Calculated properties

Crystal  Symmetry  Functional  Remark  Result  measured
TaSi3C2Ge2  P3m1  GFN1-xTB (tight binding)  without LO-TO splitting  top zone-centre optical mode 921 1/cm  -
rocksalt SnSe  Fm-3m  PBEsol  -  a-axis lattice constant 5.952 Å; mass density 6.228 g/cm³; mean nearest-neighbour distance 2.976 Å  a = 6.023 Å (NaCl type); SnSe (orthorhombic, Pnma): density = 6.18 g/cm³